The titanium–hydrogen complex (Ti_Al–H_i) in w-AlN (q = -1, point group Cs) was studied in r2SCAN, where its d(H–Ti) at the defect equals 1.728 Å and its total magnetic moment (spin contribution) equals 1 Bohr magnetons.